We ran HSE06-D3(BJ)//r²SCAN+rVV10 on the reaction [C7H17NO2Si]H* + MoO2Cl2 → [C7H17NO2Si]MoO2Cl* + HCl at a full inhibitor layer of (3-aminopropyl)triethoxysilane (bound by APTES + H* → SiC7H18NO2* + C2H6O; 1.4 per nm²) on a-SiO2 with an OH site density of 4.1 sites/nm² (in-plane cell area 1.45 nm²) (remark: not checked against measurements; one patch of a glass that a learned potential made; the slab has a lower form) and found that its saddle-point energy relative to the isolated reactants is 0.33 eV, its transition-state energy relative to the adsorbed state is 1.42 eV, its reaction energy from the separated reactants to the adsorbed products is -0.19 eV and its overall reaction energy, separated reactants to separated products is 0.19 eV.
We ran rev-vdW-DF2//r²SCAN+rVV10 on the reaction N-H* + MoCl5 → N-MoCl4* + HCl at a full inhibitor layer of CF3C2H4SH (bound by CF3C2H4SH + NH2* → C3H4SF3* + NH3; 3.4 per nm²) on amorphous Si3N4 with 4.3×10¹⁴ cm⁻² NH2 and 4.3×10¹⁴ cm⁻² NH (in-plane cell area 1.16 nm²) (remark: not checked against measurements; from a constrained structure, not a true saddle; its edge-sharing tetrahedra may be unusually reactive; one patch of a glass that a learned potential made; the slab has a lower form) and found that its saddle-point energy relative to the isolated reactants is 0.77 eV, its transition-state energy relative to the adsorbed state is 1.28 eV and its ΔETS, inhibited minus uninhibited surface, each at its best site is 1.61 eV.
We ran r²SCAN+rVV10 on the reaction Ru(EtCp)2 → C14H17Ru* + H* (by C-H scission; Ru(EtCp)2 = bis(ethylcyclopentadienyl)ruthenium) at a full inhibitor layer of methanesulfonic acid (bound by MeSO3H → CH3SO3* + ½ H2; 5.7 per nm²) on bare Ru(0001) (1.57 nm² cell) (remark: not checked against measurements; an inhibitor lifts off the surface, over an unknown barrier; includes a rearrangement of the surface; the inhibitors move aside, over an unknown barrier) and found that its saddle-point energy relative to the isolated reactants is 1.63 eV, its transition-state energy relative to the adsorbed state is 2.47 eV and its ΔETS, inhibited minus uninhibited surface, each at its best site is 3.92 eV.
When the reaction [C4H7O2]* + Mo(CO)6 → [C4H7O2]Mo(CO)5* + CO at a full inhibitor layer of butanoic acid (bound by nPrCOOH + OH* → C4H7O2* + H2O; 4.5 per nm²) on a-Al2O3 with an OH site density of 7.2 sites/nm² (in-plane cell area 1.11 nm²) is calculated with rev-vdW-DF2//r²SCAN+rVV10 (remark: not checked against measurements; one patch of a glass that a learned potential made; the slab has a lower form), the saddle-point energy relative to the isolated reactants is 1.20 eV, the transition-state energy relative to the adsorbed state is 1.61 eV, the reaction energy from the separated reactants to the adsorbed products is 0.92 eV and the overall reaction energy, separated reactants to separated products is 0.99 eV.
We ran rev-vdW-DF2//r²SCAN+rVV10 on the reaction [C5H4N]* + HfI4 → I* + [C5H4N]HfI3* at a full inhibitor layer of pyridine (bound by pyridine → C5H4N* + ½ H2; 4.7 per nm²), less one molecule per cell, on W (110), bare (in-plane cell area 1.48 nm²) (remark: not checked against measurements; from a constrained structure, not a true saddle; the top may be a constrained point on the way into the layer) and found that its saddle-point energy relative to the isolated reactants is 0.02 eV.
When the reaction [C5H7O2]* + Hf(OtBu)4 → OtBu* + [C5H7O2]Hf(OtBu)3* (Hf(OtBu)4 = tetrakis(tert-butoxo)hafnium) at a full inhibitor layer of acetylacetone (enol) (bound by Hacac + OH* → C5H7O2* + H2O; 3.3 per nm²) on a-HfO2 with an OH site density of 6.7 sites/nm² (in-plane cell area 1.19 nm²) is calculated with ωB97M-V//r²SCAN+rVV10 (remark: not checked against measurements; a higher saddle may lie on the way; an unconfirmed saddle; one patch of a glass that a learned potential made), the saddle-point energy relative to the isolated reactants is 2.09 eV.
When the reaction [C4H4N]* + MoO2Cl2 → Cl* + [C4H4N]MoO2Cl* at a full inhibitor layer of pyrrole (bound by pyrrole → C4H4N* + ½ H2; 4.6 per nm²) on Mo (110), bare (in-plane cell area 1.54 nm²) is calculated with rev-vdW-DF2//r²SCAN+rVV10 (remark: not checked against measurements; from a constrained structure, not a true saddle), the saddle-point energy relative to the isolated reactants is 0.19 eV.